Calculated properties

Within r2SCAN+U+rVV10, KMgVBr₆ [No. 15] is found to have a modulus of the magnesium nuclear quadrupole coupling e²Qq/h of 0.696 MHz, a frequency of the uppermost Mg NQR line of 0.197 MHz, a principal EFG component V_zz at the V site of 6.72 ×10²¹ V/m², a V quadrupolar asymmetry parameter η_Q of 0.67, a modulus of the vanadium nuclear quadrupole coupling e²Qq/h of 8.44 MHz and a frequency of the uppermost V NQR line of 1.72 MHz.

Rb₂NaUF₈ [No. 119] was studied in r2SCAN+U, where its local magnetic moment on U equals 0.87 Bohr magnetons.

CsRb₂TlCl₆ [No. 148] was studied in r2SCAN+rVV10, where its first-neighbor distance r(Tl–Cl) equals 2.60 Å, its first-neighbor distance r(Rb–Cl) equals 3.27 Å and its first-neighbor distance r(Cs–Cl) equals 3.35 Å.

Within DFT-r2SCAN, LaPd6Au5 [Immm] is found to have a reflectance at 450 nm of 53 %, a reflectance at 550 nm of 52 %, a reflectance at 633 nm of 56 % and a reflectance at 650 nm of 56 %.